Calculated properties

crystal	symmetry	theory	result
Ca4SnAs	P4/mmm, No. 123	r2SCAN meta-GGA	plasma frequency 1.40 eV; rms Fermi velocity 3.03 ×10⁵ m/s; resistivity times mean free path 82.6 ×10⁻¹⁶ Ω m²; lowest plasma frequency 1.38 eV; highest plasma frequency 1.43 eV; resistivity times mean free path along best axis 75.4 ×10⁻¹⁶ Ω m²
Sc5Rh4Pt	P4/mmm	r2SCAN meta-GGA	field gradient Vzz (Pt) -4.72 ×10²¹ V/m²; field gradient's asymmetry (Pt) 0.00